First-principles data

crystal	system	method	remark	result
Ga–As bond cleavage in Ga(OH)2(H2O)-AsH2 (a cluster model of GaAs) by OH⁻ in aqueous solution	no further explicit waters, etchant at 1 mol/L, hydrolysis	ωB97M-V/C-PCM//B3LYP-D4	this method missed its lab check; the change with temperature is unreliable; the metal has fewer neighbors than in many solids, so may react far more easily than its film; the metal may hold too few waters; with so few waters the separated reactants lie too high, so the etchant seems too reactive; ωB97M-V's barriers on metals are below measured ones	log₁₀(k_TST/s⁻¹) per bond (80 °C, [etchant] = 1 M) -0.4
the 180° domain wall on (010) in polar orthorhombic (Pca21) ZrO2	with the tetragonal pattern kept and the polar layers shifted by half a cell, strained across the polar axis by 0% along a and -3% along b	r²SCAN	not checked against measurements	domain wall energy density 342.8 mJ/m²; coherent domain-wall motion barrier per step, with O kept in its cation tetrahedron 70.7 mJ/m²; polarisation change across the wall, with oxygen remaining in its cation tetrahedron 116.6 μC/cm²